DFT results

We ran r²SCAN on Cu$_{4}$SnTe$_{4}$ (space group #12) and found that its cell volume per atom is 24.6 Å^3/atom.

When LuAl3O6 (space group C2/c) is calculated with r²SCAN, the cell volume per atom is 10.5 Å^3/atom.

When tungsten triselenide (space group #193) is calculated with r2SCAN+rVV10, the cell volume per atom is 23.7 Å^3/atom.

When arsenic monofluoride (space group #4) is calculated with r2SCAN+rVV10, the cell volume per atom is 18.4 Å^3/atom.